r2SCAN+U predicts that Sr3MgMn2O7 (Pmm2, no. 25) has a minimum manganese–oxygen bond distance d_min of 1.85 Å, a minimum magnesium–oxygen bond distance d_min of 1.94 Å and a minimum strontium–oxygen bond distance d_min of 2.36 Å.

DFT (r2SCAN) predicts that La3Y4 (I4/mmm, no. 139) has an electron population outside the atomic regions per formula unit of 0.35.

r2SCAN+rVV10 gives LaY3Se4 (Pm-3m, no. 221) a V/N of 24.9 Å^3/atom.

DFT (r2SCAN) predicts that Pu2Pd2In (P4/mbm, no. 127) has a total magnetic moment per atom of 0.00 μB/atom.

DFT (r2SCAN) gives Sc2NiSi2 (C2/m, no. 12) (remark: metallic, and in good metals electrons carry most of the heat) a K/μ of 1.63, a P-wave velocity VP of 7.33 km/s, a shear wave velocity of 4.26 km/s, a Debye sound velocity vD of 4.73 km/s, a θD of 558 K and a minimum phonon thermal conductivity of 1.4 W/m-K.

DFT (r2SCAN) predicts that Ti2TaNi2Al5 (P4/mbm, no. 127) has a free-carrier plasma frequency of 2.65 eV, a Fermi-surface rms average of vF of 2.44 ×10⁵ m/s, a ρλ of 18.4 ×10⁻¹⁶ Ω m², a lowest plasma frequency ωp of 2.60 eV, a maximum plasma frequency of 2.76 eV and a resistivity–mean free path product along the best axis of 17.2 ×10⁻¹⁶ Ω m².

r2SCAN+rVV10 predicts that BiInS2 (R-3m) has a mean Bader atomic volume of bismuth of 22.7 Å3, a mean Bader atomic volume of indium of 25.3 Å3 and a mean Bader atomic volume of sulfur of 27.1 Å3.

DFT (r2SCAN) gives Ti2RhAu (I4/mmm) a total magnetic moment per atom of 0.00 μB/atom.

DFT (r2SCAN) predicts that Mg6Rh2Ag (P4_2/mnm, no. 136) has a free-carrier plasma frequency of 4.57 eV, a Fermi-surface rms average of vF of 5.83 ×10⁵ m/s, a ρλ of 14.8 ×10⁻¹⁶ Ω m², a lowest plasma frequency ωp of 4.27 eV, a maximum plasma frequency of 5.11 eV and a resistivity–mean free path product along the best axis of 12.4 ×10⁻¹⁶ Ω m².

r2SCAN+U predicts that Mn3V(PO4)4 (Pm, no. 6) has a conduction-band effective mass of 2.50 m_0.

DFT (r2SCAN) predicts that Mn5Si3-type Zr5Si3 has a free-carrier plasma energy without interband screening of 2.82 eV, a lowest of the three principal unscreened plasma energies of 2.43 eV, a lowest-energy plasmon of 17.41 eV, a solar absorptance at zero transmittance of 47 %, a light transmittance τv of a 10 nm layer of 23 % and a hyperbolic bandwidth of 0.00 eV.

DFT (r2SCAN) predicts that LaNi3AuGa (P2/m, no. 10) has a formation energy of -0.47 eV/atom.

DFT (r2SCAN) gives Ca3SbBO3 (P6_3/mmc, no. 194) an abs(CQ) for B of 2.78 MHz, a position of the highest-frequency peak in the boron NQR spectrum of 1.39 MHz, a main component Vzz of the EFG tensor at O of -4.26 ×10²¹ V/m², an EFG asymmetry parameter η at the O site of 0.79, an abs(CQ) for O of 2.64 MHz and a position of the highest-frequency peak in the oxygen NQR spectrum of 0.722 MHz.

r2SCAN+U predicts that Li4Cr3Sn2V3O16 (P1, no. 1) has a maximum spin moment within an atomic sphere of 2.41 μ_B.

r2SCAN+rVV10 gives ordered CsI0.5Br0.5 (R-3m, no. 166) a minimum cesium–bromine bond distance d_min of 3.63 Å and a minimum cesium–iodine bond distance d_min of 3.81 Å.

DFT (r2SCAN) predicts that CuTiTeO6 (C2/c, no. 15) has a formation energy of -1.66 eV/atom.